## monoclinic Na2Ca3Si3O10 (C2/c)
r2SCAN results
ε(0): 6.8

## rhombohedral sodium bifluoride (NaHF2) (R-3m)
r2SCAN results
ε(0): 5.2

## tetragonal RbNa3Li12Si4O16 (I4/m)
r2SCAN results
ε(0): 7.9

## monoclinic HfZr2S6 (C2/m)
r2SCAN and r2SCAN+rVV10 results
ε(0): 28.5

## monoclinic Ca2CoZrO6 (P21/c)
r2SCAN+U and PBEsol+U results
ε(0): 25.1

## LiCa3SbO6 (R-3c)
r2SCAN results
ε(0): 15.6

## tetragonal terbium arsenate (TbAsO4) (I41/amd)
r2SCAN results
ε(0): 9.2

## triclinic BaCa(O2)2 (P-1)
r2SCAN results
ε(0): 13.8

## triclinic CuC2O2N2H10Cl2 (P-1)
r2SCAN+rVV10 and HSE06 results
ε(0): 4.8

## TeSO4 (Cc)
r2SCAN results
ε(0): 16.5

## tetragonal Cu2InGaS4 (I-42m)
r2SCAN results
ε(0): 10.7

## trigonal SrRuIrO6 (P312)
r2SCAN and HSE06 results
ε(0): 15.4